{"formula": "wurtzite gallium(III) nitride", "case": "Be_{Ga}-Zn_{Ga} complex, q = -1, S = 1/2, approximately C1 symmetry", "xc": "DD-PBE0 on HSE06 geometries", "total spin population on the Be atoms [electrons]": 0.00, "total spin population on the Ga atoms [electrons]": 0.00, "total spin population on the N atoms [electrons]": 0.97, "total spin population on the Zn atoms [electrons]": 0.04}
{"formula": "C (carbon)", "sg": "Fd-3m", "case": "Be_{C}-Be_{C} complex, +1 charge state, S = 1/2, symmetry close to Cs", "xc": "PBEsol on HSE06 geometries", "total spin population on the Be atoms [electrons]": 0.09, "total spin population on the C atoms [electrons]": 0.91}